KCd26Se26I (space group F-43m) was studied in HSEsol, where its mean atomic volume equals 28.7 Å³ per atom.